When a (021)-oriented RuZn4Zr surface (space group Cmcm, orthorhombic) is calculated with r2SCAN (remark: perhaps lowered by a distortion), the surface energy is 1.25 J/m2.
When a (001)-oriented La3N2Sb surface (space group Pmmn, orthorhombic) is calculated with r²SCAN+rVV10, the surface energy is 0.88 J/m2.